Tl2CdPuSe4 (P2/m) by HSE06 hybrid DFT → calculated E_g^dir 0.38 eV